Calculated properties

When Sc2NiRhAl4 (No. 38) is calculated with r²SCAN, the formation enthalpy is -0.77 eV/atom.
When Mg6IrZn5 (No. 10) is calculated with r²SCAN, the abs. cross section per particle volume (small sphere in water, 400–700 nm) is 11 μm²/μm³ and the abs. cross section per particle volume (small sphere in water, 700–1350 nm) is 2.3 μm²/μm³.
When zinc phosphorus trisulfide (No. 148) is calculated with r²SCAN+rVV10, the atomic volume is 19.7 Å3/atom.
We ran r²SCAN on Fe3Co4Ga (No. 123) and found that its Fe 3d PDOS at E_F (states/eV/Fe atom) is 0.090, its Co 3d PDOS at E_F (states/eV/Co atom) is 0.097, its Ga 4s PDOS at E_F (states/eV/Ga atom) is 0.046 and its Ga 4p PDOS at E_F (states/eV/Ga atom) is 0.21.
We ran r²SCAN on CrPt6Ga (No. 123) and found that its interband ε_2 at 0.5 eV is 64, its interband ε_2 at 0.75 eV is 44, its interband ε_2 at 1 eV is 37, its interband ε_2 at 1.25 eV is 37, its interband ε_2 at 1.5 eV is 30 and its interband ε_2 at 2 eV is 28.
When LiZnNiF6 (P42nm) is calculated with r²SCAN+U, the conduction-band density-of-states effective mass is 2.1 m0, the N_c at 300 K is 7.8e+19 cm^-3, the energy separation to the next conduction band of the same spin is 0.00 eV, the exchange splitting between the conduction band minima of the two spin channels is 1.74 eV, the m_h* is 3.9 m0 and the m*_DOS,h is 9.8 m0.
We ran r²SCAN on double perovskite Ba2ScNbO6 (No. 225) and found that its rigidity modulus is 101 GPa, its Young's modulus of elasticity is 250 GPa, its ν is 0.24, its ρ is 6.04 g/cc, its incompressibility K is 160 GPa and its A_U is 0.00.
When Na2Cu2PuSe4 (No. 12) is calculated with HSE06, the calculated E_g is 0.34 eV.
When CaCu3V4O12 (No. 148) is calculated with r²SCAN+U, the Cu magnetic moment is -0.58 μ_B.
We ran r²SCAN+U+rVV10 on CrSiF6·4H2O (No. 14) and found that its stiffness matrix element C11 is 35.4 GPa, its stiffness matrix element C12 is 16.1 GPa, its stiffness matrix element C13 is 29.9 GPa, its stiffness matrix element C22 is 78.0 GPa, its stiffness matrix element C23 is 16.2 GPa and its stiffness matrix element C33 is 47.8 GPa.
When Rb2LiAsI6 (No. 79) is calculated with r²SCAN+rVV10, the number of electrons in occupied 4p states per Rb atom is 6.0, the DOS-weighted average of E − E_VBM over occupied Rb 4p states is -10.11 eV, the number of electrons in occupied 4s states per As atom is 2.0, the DOS-weighted average of E − E_VBM over occupied As 4s states is -10.05 eV, the number of electrons in occupied 4p states per As atom is 2.7 and the number of electrons in occupied 5p states per I atom is 5.4.
When Ag8Au4Ge (No. 6) is calculated with r²SCAN, the plasma frequency ω_p is 5.94 eV, the rms Fermi velocity ⟨v_F²⟩^(1/2) is 9.60 ×10⁵ m/s, the interconnect figure of merit ρλ is 14.0 ×10⁻¹⁶ Ω m², the minimum plasma frequency is 4.94 eV, the maximum plasma frequency is 6.94 eV and the figure of merit ρλ along the optimal transport axis is 9.96 ×10⁻¹⁶ Ω m².
When TiNbGe2As2 (P4mm) is calculated with r²SCAN, the B_0 is 135 GPa.
When Sr5PbSe6 (C2/m) is calculated with r²SCAN+rVV10, the principal EFG component V_zz at the Pb site is 0.25 ×10²¹ V/m² and the asymmetry parameter of the electric field gradient at Pb is 0.20.
When SrLa2YRu (No. 123) is calculated with r²SCAN, the abs(C_Q) for La is 12.2 MHz, the highest ν_NQR(La) is 2.57 MHz, the principal EFG component V_zz at the Y site is -12.0 ×10²¹ V/m², the asymmetry parameter of the electric field gradient at Y is 0.00, the principal EFG component V_zz at the Ru site is -3.97 ×10²¹ V/m² and the asymmetry parameter of the electric field gradient at Ru is 0.00.
When CmMnSbO (No. 129) is calculated with r²SCAN, the m* of holes parallel to the (001) plane is 0.32 m0 and the hole mass parallel to the c-axis is 14 m0.
We ran r²SCAN+rVV10 on InGaBi (P21/m) and found that its width of the hyperbolic frequency range is 0.00 eV and its average interband contribution to Im(ε) in the 800–2500 nm range is 78.
When La4As3S (No. 65) is calculated with r²SCAN+rVV10, the stiffness matrix element C11 is 131 GPa, the stiffness matrix element C12 is 24.6 GPa, the stiffness matrix element C13 is 69.0 GPa, the stiffness matrix element C22 is 177 GPa, the stiffness matrix element C23 is 25.2 GPa and the stiffness matrix element C33 is 133 GPa.
We ran HSE06 on Ag7CoF12 (P-1) and found that its calculated direct gap E_g^dir is 0.96 eV.
When La3CoAl2O9 (No. 164) is calculated with r²SCAN+U, the average electron effective mass is 2.00 m0.
We ran r²SCAN on V3PdPt4 (No. 47) and found that its magnetization M is 0.00 Bohr magnetons per atom.
We ran r²SCAN on Sr2ErReO6 (No. 225) and found that its interband ε_2 at 0.5 eV is 1.1, its interband ε_2 at 0.75 eV is 0.25, its interband ε_2 at 1 eV is 0.08, its interband ε_2 at 1.25 eV is 0.01, its interband ε_2 at 1.5 eV is 0.00 and its interband ε_2 at 2 eV is 0.00.
When V10Fe (No. 12) is calculated with r²SCAN, the plasma frequency ω_p is 4.26 eV, the rms Fermi velocity ⟨v_F²⟩^(1/2) is 2.85 ×10⁵ m/s, the interconnect figure of merit ρλ is 8.73 ×10⁻¹⁶ Ω m², the minimum plasma frequency is 4.01 eV, the maximum plasma frequency is 4.49 eV and the figure of merit ρλ along the optimal transport axis is 7.77 ×10⁻¹⁶ Ω m².
We ran r²SCAN on Sc5Pt6Sn (No. 71) and found that its Sc 3d PDOS at E_F (states/eV/Sc atom) is 0.47, its Pt 5d PDOS at E_F (states/eV/Pt atom) is 0.24, its Sn 5s PDOS at E_F (states/eV/Sn atom) is 0.075 and its Sn 5p PDOS at E_F (states/eV/Sn atom) is 0.46.
We ran r²SCAN on TiNbMoZn (No. 99) and found that its minimum niobium–molybdenum bond distance d_min is 2.73 Å, its minimum titanium–molybdenum bond distance d_min is 2.74 Å and its minimum titanium–zinc bond distance d_min is 2.74 Å.
When C18H12FNO3 (No. 2) is calculated with r²SCAN+rVV10 shifted to the HSE06 gap, the long-wavelength refractive index is 1.89, the ε_∞ is 3.57, the n(589 nm) is 1.99, the birefringence in the long-wavelength limit is 0.357, the 589 nm birefringence is 0.467 and the optical absorption edge at 1 μm⁻¹ (direct transitions only) is 2.78 eV.
We ran HSE06 on pentavanadium octasulfide (No. 2) and found that its calculated E_g is 0.29 eV.
We ran r²SCAN on CaYMg6 (No. 38) and found that its stiffness matrix element C44 is 13.3 GPa, its stiffness matrix element C55 is 19.1 GPa and its stiffness matrix element C66 is 23.9 GPa.
When Sr3Pd2Au2Sn4 (No. 71) is calculated with r²SCAN, the abs. cross section per particle volume (small sphere in water, 400–700 nm) is 26 μm²/μm³ and the abs. cross section per particle volume (small sphere in water, 700–1350 nm) is 9.5 μm²/μm³.
We ran r²SCAN on Ag2CuTe2S6 (No. 12) and found that its mean atoms-in-molecules (AIM) basin volume for Ag is 18.4 Å3, its mean atoms-in-molecules (AIM) basin volume for Cu is 12.2 Å3, its mean atoms-in-molecules (AIM) basin volume for Te is 20.0 Å3 and its mean atoms-in-molecules (AIM) basin volume for S is 24.4 Å3.
We ran r²SCAN+rVV10 shifted to the HSE06 gap on ordered Sn0.125Ge0.875Te (No. 160) and found that its n_o(589 nm) is 5.39 and its index of refraction along c at a wavelength of 589 nm is 6.09.
We ran r²SCAN on Sc2CuGa2 (C2/m) and found that its reflectivity (450 nm) is 42 %, its reflectivity (550 nm) is 46 %, its reflectivity (633 nm) is 52 % and its reflectivity (650 nm) is 53 %.